DFT results

We ran r2SCAN on Na2Co2O3F2 (space group C2) and found that its maximum atom-resolved spin moment is 2.840 μ_B.